Crystal	Symmetry	Method	Remark	net magnetization [Bohr magnetons per atom]
NbMoCl6	P1	r2SCAN+U+rVV10	the magnetic order is undecided	0.0